formula & case & theory & remark & result \\
\hline
pristine Ru(0001) & reaction MeSO3H → CH3O3S* + H* (by C-H scission; MeSO3H = methanesulfonic acid), surface cell area 1.01 nm² & rev-vdW-DF2//r2SCAN+rVV10 & r2SCAN+rVV10 missed its lab check on barriers; a lower, reacted state exists & activation barrier (from the adsorbed state) 0.63 eV \\
pristine W(110) & reaction MoF6 → MoF5* + F* at a full inhibitor layer of butanethiol (bound by BuSH → C4H9S* + ½ H2; 6.1 per nm²), less one molecule per cell,, surface cell area 1.48 nm² & rev-vdW-DF2//r2SCAN+rVV10 & not checked against measurements; the inhibitors move aside, over an unknown barrier; the reference layer relaxed to a lower form & reaction energy (from the separated reactants to the adsorbed products) -3.22 eV \\
clean (100)-oriented TiN surface & bis(1-dimethylamino-2-propoxo)copper adsorbed, surface cell area 1.78 nm² & transition-state theory on rev-vdW-DF2//r2SCAN+rVV10 & not checked against measurements; the adsorbed molecule has a nearly broken bond & Arrhenius activation energy of molecular desorption (250 °C) 3.92 eV; log10 of the rate constant of molecular desorption in s⁻¹ (150 °C) -26.8; log10 of the rate constant of molecular desorption in s⁻¹ (250 °C) -17.8; log10 of the rate constant of molecular desorption in s⁻¹ (350 °C) -11.7; log10 of the rate constant of molecular desorption in s⁻¹ (450 °C) -7.4 \\
aminated monoclinic HfO2(001) surface with 3.8 NH2 and 3.8 OH groups per nm² (all in bridging sites) & reaction N-H* + MoCl5 → N-MoCl4* + HCl, surface cell area 1.06 nm² & r2SCAN+rVV10 & this method missed its lab check on barriers; other bonds change too; the slab has a lower form & transition-state energy (relative to the separated reactants) -1.04 eV \\
pristine Cu(111) & reaction C2H2N3* + H2O → triazole + OH* at a full inhibitor layer of 1,2,4-triazole (bound by triazole → C2H2N3* + ½ H2; 5.4 per nm²), surface cell area 1.48 nm² & RPBE//r2SCAN+rVV10 & r2SCAN+rVV10 missed its lab check on layers' densities and losses; from a constrained structure, not a true saddle; includes a rearrangement of the surface; other bonds change too & activation barrier (from the adsorbed state) 0.04 eV \\
SiO2(101) (α-cristobalite, NH2 coverage 4.9 nm⁻²) & MoOCl4 adsorbed, surface cell area 1.63 nm² & optB88-vdW//r2SCAN+rVV10 & not checked against measurements; the slab has a lower form; the surface is metastable, as it has a lower form & molecular adsorption energy (negative if bound) -1.32 eV \\
non-crystalline Si3N4 with 4.3 surface NH2 and 4.3 surface NH per square nanometer & reaction [C6H5O]* + MoCl5 → Cl* + [C6H5O]MoCl4 at a full inhibitor layer of phenol (bound by phenol → C6H5O* + H*; 1.7 per nm²), supercell area 1.16 nm², p_gas = 10 Pa & transition-state theory on r2SCAN+rVV10 & not checked against measurements; from a constrained structure, not a true saddle; its edge-sharing tetrahedra may be unusually reactive; one patch of a glass that a learned potential made; the slab has a lower form; with estimated vibrations & log10 of the prefactor of the reaction from the adsorbed state in s⁻¹ (400 °C) 13.2; log10 of the rate constant of the reaction from the adsorbed state in s⁻¹ (400 °C) -2.3 \\
amorphous Al2O3 with 7.2 OH per nm² & reaction [C6H6N]* + GaCl3 → Cl* + [C6H6N]GaCl2 at a full inhibitor layer of aniline (bound by aniline + OH* → C6H6N* + H2O; 4.5 per nm²), less one molecule per cell,, 1.11 nm² cell & rev-vdW-DF2//r2SCAN+rVV10 & not checked against measurements; from a constrained structure, not a true saddle; one patch of a glass that a learned potential made; the slab has a lower form & transition-state energy (relative to the separated reactants) -0.21 eV; activation barrier (from the adsorbed state) 0.81 eV \\
Si(100)-(2×1), with one Cl on each dimer atom & MoOCl4 adsorbed, 1.18 nm² cell & r2SCAN+rVV10 & - & shortest distance from the molecule's Mo to the surface's Cl 3.33 Å \\
wurtzite-structure (B4) CoO(0001) with 5.7 bridging OH per nm², standing in for the native oxide of cobalt & reaction Ru(acac)2(CO)2 → Ru(acac)(CO)2* + acac* (Ru(acac)2(CO)2 = bis(acetylacetonato)dicarbonylruthenium), supercell area 1.40 nm², p_gas = 10 Pa & transition-state theory on optB88-vdW//r2SCAN+rVV10 & r2SCAN+rVV10 missed its lab check on sticking probabilities; a lower path may exist; a lower, reacted state exists; the product can fall back, so it assumes a further step that takes 1 s; this method nearly closes the oxide's gap & log10 of the net rate per site in s⁻¹, ignoring competing reactions (150 °C) -5.2; log10 of the net rate per site in s⁻¹, ignoring competing reactions (250 °C) -4.9; log10 of the net rate per site in s⁻¹, ignoring competing reactions (350 °C) -5.6; log10 of the net rate per site in s⁻¹, ignoring competing reactions (450 °C) -7.0 \\
amorphous MoO3 with 4.1 OH per nm² (a model of molybdenum's native oxide) & HfCl4 adsorbed on a full inhibitor layer of ethanol (bound by EtOH + OH* → C2H5O* + H2O; 3.4 per nm²), less one molecule per cell,, 1.46 nm² cell, gas at 10 Pa & transition-state theory on HSE06-D3(BJ)//r2SCAN+rVV10 & not checked against measurements; one patch of a glass that a learned potential made; with estimated vibrations & log10 of the equilibrium fractional coverage by the intact molecule, ignoring reactions (250 °C) -0.4 \\